DFT results

formula & case & theory & remark & core-level Cl 2p3/2 binding-energy shift (relative to Cl bonded to B in gaseous BCl3) [eV] & initial-state part of the Cl 2p3/2 shift (relative to Cl bonded to B in gaseous BCl3) [eV] & final-state (screening) part of the Cl 2p3/2 shift (relative to Cl bonded to B in gaseous BCl3) [eV] \\
\hline
aminated m-HfO₂(001) (3.8 μ-NH₂ nm⁻², 3.8 μ-OH nm⁻²) & Cl atom (bonded to B; accepting an H bond from N; one of 2 alike) of intact adsorbed BCl3, coverage 0.95 × 10¹⁴ cm⁻² & r2SCAN ΔSCF on r2SCAN+rVV10 geometries & not checked against measurements; the surface is metastable, as it has a lower form & -3.38 & -2.03 & -1.35 \\